Calculated properties

At the DFT (r2SCAN) level, silicon vacancy (V_Si) diffusion in NiSi₂ (space group Fm3̄m, cubic) (self-diffusion) shows a relaxation volume (in the lowest state) of -9.2 Å³ and a relaxation volume (at the transition state) of -6.5 Å³.
At the DD-r2SCAN level, Ca_Al-Hf_Al in alpha-Al₂O₃ (space group R3̄c, rhombohedral) (charge-state-specific ground-state geometry) (remark: the supercell may bias an open shell's anisotropy; not checked against measurements) shows a lowest principal value of the elastic dipole (positive if it expands the crystal) (charge -1, Fermi level at the valence band top) of 24.4 eV, a middle principal value of the elastic dipole (positive if it expands the crystal) (charge -1, Fermi level at the valence band top) of 51.7 eV and a highest principal value of the elastic dipole (positive if it expands the crystal) (charge -1, Fermi level at the valence band top) of 51.7 eV.
According to harmonic transition-state theory on optB88-vdW//rev-vdW-DF2, the reaction Cu(hfac)(cod)* → Cu(cod)* + hfac* on Al-terminated θ-CuAl2(001) precovered with 15.9 Al per nm² (1.83 nm² cell, cod: 1,5-cyclooctadiene, hfac: hexafluoroacetylacetonate) (remark: the same calculation in rev-vdW-DF2 missed its lab check on clean surfaces' barriers; the surface itself rearranges; the saddle has no imaginary mode on a rigid slab; may be too fast, as any rise to the separated fragments isn't counted) has a log10 of the forward rate constant in s⁻¹ (200 °C) of 10.3, a log10 of the forward rate constant in s⁻¹ (300 °C) of 10.7 and a log10 of the forward rate constant in s⁻¹ (400 °C) of 10.9.
According to harmonic transition-state theory on optB88-vdW//rev-vdW-DF2, the reaction cyclo[CH(O)CHCH2CH2CHCH]* + O* → cyclo[CH(O)CHCHCH2CHCH]* + OH* on Rh(100) (remark: the same calculation in rev-vdW-DF2 missed its lab check on barriers; a lower minimum than the products' lies just after the saddle) has a log10 of the backward rate constant in s⁻¹ (300 °C, per site at unit coverages) of -2.2.
At the r2SCAN with a full core hole level, an O atom (neighbours Zn at 1.94 Å (which has 4 O), Zn at 1.95 Å (4 O), Zn at 1.97 Å (3 O), Zn at 2.01 Å (3 O); 2.65 Å from the defect) at an O vacancy (charge 0; the missing O was bonded to 4 Zn; nearest metals Zn at 1.5 Å, Zn at 1.8 Å, Zn at 2.0 Å, Zn at 2.4 Å and Zn at 3.2 Å) in amorphous In-Zn oxide (In:Zn = 1:5) (1 eV broadening, energy scale calibrated to ZnO's measured peak) (remark: not checked against measurements; a learned potential made the glass) shows a peak cross-section of the O K-edge absorption (the only peak) of 1.09 Mb.
According to r2SCAN+rVV10//rev-vdW-DF2, the reaction Ni(acac)* → Ni(CH3C(O)CHC(CH2)O)* + H* on Al-terminated NiAl(100) (acac: acetylacetonate) (remark: the same calculation in rev-vdW-DF2 missed its lab check) has an activation barrier from the adsorbed reactant of 0.89 eV.
According to harmonic transition-state theory on optB88-vdW//rev-vdW-DF2, the formation of CH₃CH(CH₂)OH* and H* from CH₃CH(CH₃)OH* on the Ru(0001) slab with Cp preadsorbed at a surface density of 1.9 nm⁻² (surface cell area 1.59 nm²) (remark: the same calculation in rev-vdW-DF2 missed its lab check on clean surfaces' barriers; any barrier to entering the layer is left out; may be too fast, as any rise to the separated fragments isn't counted) has a log10 of the reaction probability per collision from the gas (300 °C, if the layer doesn't block it) of -4.0.
At the r2SCAN+rVV10 level, the reaction Zn-O-H* + SiH(NMe2)3 → Zn-O-SiH(NMe2)2* + HNMe2 (next cycle's ligand exchange; following O-H* + ZnMe2 → O-ZnMe* + CH4 and then O-ZnMe* + H2O → O-Zn(OH)* + CH4; the grafted Zn is bonded to one O and one OH of the surface) on hydroxylated α-cristobalite SiO₂(101) (single silanols, 4.9 OH/nm²) (1.63 nm² supercell) (remark: the reference surface relaxed to a lower form) shows a highest occupied level of the slab (after the step, with any gaseous product gone, relative to vacuum) of -5.46 eV, a lowest unoccupied level of the slab (after the step, with any gaseous product gone, relative to vacuum) of -1.20 eV and a change in the cell's outward dipole (after the step, with any gaseous product gone, from the surface before the step) of 0.32 e Å.